Computed values

DFT-r2SCAN run on Co7AuIn4 (P2/m) finished: density = 10.29 g/cm3, ⟨dNN⟩ = 2.584 Å, lattice constant a = 5.347 Å, lattice parameter b = 4.298 Å, unit-cell parameter c = 7.508 Å, conventional unit cell angle β = 90.76 degrees